Q: What does DFT (PBEsol) give for a neutral B interstitial in CoPd8 (I4/mmm) (27-atom cell)?
A: The density of states within about 0.4 eV of the Fermi level is 1.271 states/eV per atom and the largest spin moment on one atom is 2.172 μB.